DFT results

Compound  System  Method  Remark  net Al gain per ALD cycle at a substrate temperature of 200 °C [atoms/nm²]  net Ti gain per ALD cycle at a substrate temperature of 200 °C [atoms/nm²]
thermal ALD of TiAl on Al-terminated γ-TiAl(110) using sequential pulses of TiI4, AlI3 and H2  doses: 10 Pa for 2 s then 100 Pa for 10 s then 100 Pa for 10 s, with 5 s purges  a mean-field microkinetic model on optB88-vdW//rev-vdW-DF2 (worse than guessing on published processes)  this model missed its lab check; saturation is unsure, as dense layers rebuild the surface; no growth of TiAl; that may be false, as this functional puts deposition too far uphill; the outcome rests on a by-product's vapour pressure, which is very unsure  -0.030  -0.030